DFT results

Task: estimate the optPBE-vdW result for substitutional yttrium on the calcium site (18-fold site) in triclinic Ca3Mg7In4 in P-1 (sublattice concentration 1/6).
Answer: density of states within about 0.4 eV of the Fermi energy 0.482 states/eV per atom